N dangling bond bonded to three Ga in the HfO₂/GaN(0001) interfacial region, 1.2 Å into the GaN from interface 2, the N face, (000-1), of GaN against HfO2, total charge 0, reaction: N• + H2 → N-H + H / RPBE + transition-state theory with a kT/h prefactor (remark: one path at one site in one model; the released atom ends up bonded, not free; the products have a lower arrangement; not checked against measurements) / log10 of the backward rate constant in s⁻¹, including ZPE correction, at 125 °C: -11.0 / log10 of the backward rate constant in s⁻¹, including ZPE correction, at 400 °C: -1.0
SiO₂ on Si₀.₇₅Ge₀.₂₅(110) coherently strained to Si, Si dangling bond (backed by three Si, a centre of the Pb family) near the interface, 0.7 Å into the Si0.75Ge0.25 from interface 2, total charge 0, reaction: Si-H + H2O → Si-OH + H2 / HISS + transition-state theory with a kT/h prefactor (remark: one path at one site in one model; the bonds that change differ from those named; the products have a lower arrangement; not checked against measurements) / log10 of the backward rate constant in s⁻¹, including ZPE correction, at 125 °C: -1.6 / log10 of the backward rate constant in s⁻¹, including ZPE correction, at 400 °C: 4.5